DFT results

OH-terminated amorphous TiO2 (4.1 OH nm⁻²), reaction O-H* + Ru(tmm)(CO)3 → O-Ru(CO)3(tmm·H)* (Ru(tmm)(CO)3 = tricarbonyl(trimethylenemethane)ruthenium) at a full inhibitor layer of bis(dimethylamino)dimethylsilane (bound by SiMe2(NMe2)2 + H* → SiC4H12N* + C2H7N; 2.0 per nm²), simulation cell cross-section 1.46 nm²
functional: optB88-vdW//r²SCAN+rVV10
remark: not checked against measurements; one patch of a glass that a learned potential made
reaction energy (from the separated reactants to the adsorbed products): -0.50 eV

the reaction CH3CO* → CH3* + CO* on Mo(111)
functional: rev-vdW-DF2
remark: not checked against measurements
reaction energy (each species adsorbed separately): -0.37 eV

scission of surface-bound CHCHC into surface-bound C2H2 and a carbon adatom on the Ni/Si termination of NiSi(111)
functional: r²SCAN+rVV10//rev-vdW-DF2
remark: not checked against measurements; the surface itself rearranges
reaction energy (each species adsorbed separately): 0.05 eV

amorphous InGaZnO4 with 6.9 OH per nm², reaction O-[C3H9Si]* + MoO2Cl2 → O-MoO2Cl* + [C3H9Si]Cl at a full inhibitor layer of (dimethylamino)trimethylsilane (bound by SiMe3(NMe2) + H* → SiC3H9* + C2H7N; 3.4 per nm²), less one molecule per cell,, 1.16 nm² cell
functional: optB88-vdW//r²SCAN+rVV10
remark: not checked against measurements; one patch of a glass that a learned potential made; other bonds change too; the slab has a lower form
reaction energy (from the separated reactants to the adsorbed products): -0.86 eV
reaction energy (from the separated reactants to the separated products): -0.27 eV